Calculated properties

1. La₂LiC₃O₉F (P6̄m2, hexagonal): DFT (LDA) formation energy from the elements -2.68 eV atom⁻¹